{"formula": "SnSi₄Ge₂C", "sg": "Cm, No. 8", "case": "biaxially strained by -3% in the (001) plane", "xc": "r²SCAN", "remark": "without LO-TO splitting", "top optical phonon [cm-1]": 756}